Simulation summary

Compound; Symmetry; Case; Method; Remark; Result
wurtzite zinc oxide; -; tin-for-zinc substitution, q = +2; PBEsol; -; "smallest eigenvalue of the on-site force-constant matrix of Sn 22.7 eV/Å²; on-site force constant of Sn along the intermediate principal axis 26.4 eV/Å²; maximum principal value of the onsite force-constant tensor Φ_ii of the tin atom 26.4 eV/Å²"
wurtzite aluminum nitride; P6_3mc; tin-for-aluminum substitution, q = -1; HSE06; -; "smallest eigenvalue of the on-site force-constant matrix of Sn 15.5 eV/Å²; on-site force constant of Sn along the intermediate principal axis 15.5 eV/Å²; maximum principal value of the onsite force-constant tensor Φ_ii of the tin atom 15.8 eV/Å²"
zinc-blende aluminum arsenide; F-43m; tin-for-arsenic substitution, q = -1; HSE06; -; diagonal element of the isotropic on-site force-constant matrix of Sn 11.7 eV/Å²
ZnInGaO4; R3m; Sn on Ga's site, ordered model, charge +1; PBEsol; its small supercell probably lowers the symmetry; "smallest eigenvalue of the on-site force-constant matrix of Sn 27.8 eV/Å²; on-site force constant of Sn along the intermediate principal axis 27.9 eV/Å²; maximum principal value of the onsite force-constant tensor Φ_ii of the tin atom 28.9 eV/Å²"
zinc-blende silicon carbide; -; tin-for-silicon substitution, charge-neutral; r2SCAN; -; diagonal element of the isotropic on-site force-constant matrix of Sn 25.5 eV/Å²
cubic gallium arsenide; -; tin-for-gallium substitution, q = +1; HSE06; -; diagonal element of the isotropic on-site force-constant matrix of Sn 11.8 eV/Å²
beta-Ga2O3; C2/m; Sn on Ga's site, octahedral Ga site, charge +1; PBEsol; -; "smallest eigenvalue of the on-site force-constant matrix of Sn 21.3 eV/Å²; on-site force constant of Sn along the intermediate principal axis 28.0 eV/Å²; maximum principal value of the onsite force-constant tensor Φ_ii of the tin atom 31.2 eV/Å²"
3C-gallium phosphide; -; tin-for-phosphorus substitution, q = -1; PBEsol; -; diagonal element of the isotropic on-site force-constant matrix of Sn 12.9 eV/Å²
zinc-blende aluminum phosphide; F-43m; tin-for-phosphorus substitution, q = -1; HSE06; -; diagonal element of the isotropic on-site force-constant matrix of Sn 12.5 eV/Å²